monoclinic ZrO2 (space group P21/c), vacancy of O next to a vacancy of O, charge -1, spin 1/2, on the O site with 4 Zr at a mean 2.21 Å and the O site with 4 Zr at a mean 2.21 Å, about Ci symmetry, nucleus: Zr with 5 O at 2.06 to 2.26 Å, with the most spin, mean of 2 alike | DD-PBE0 on HSE06 geometries (remark: not checked against measurements; the sign means little, as η is near 1) | ⁹¹Zr quadrupole coupling constant CQ -24.1 MHz
HfZrO4 (space group Pc), Ti on Hf's site, polar orthorhombic phase, Hf and Zr in alternate (001) planes, charge -1, spin 1/2, about C1 symmetry, nucleus: Zr with 7 O at 2.05 to 2.25 Å, 3.42 Å from the atom with the most spin | r2SCAN on HSE06 geometries (remark: not checked against measurements) | ⁹¹Zr quadrupole coupling constant CQ -15.9 MHz